Computed values

formula & system & functional & remark & segregation energy referenced to the identical defect in bulk IrAl (negative values favor segregation) [eV] \\
\hline
diffusion of the Al vacancy along the Σ5 (310)[001] symmetric tilt grain boundary in CsCl-type IrAl & - & r²SCAN & not checked against measurements & 0.46 \\
diffusion of the Al vacancy along the coincidence interface of IrAl(110) with Ta-terminated WC-type TaN(0001) & domain-matched at 9:16 surface unit cells, 5.9° twist, TaN carrying strains of -0.4% and -4.2% & RPBE & the same calculation in r2SCAN missed its lab check; an idealized interface; the vacancy's energy stays off the bulk's even in the second layer & 0.83 \\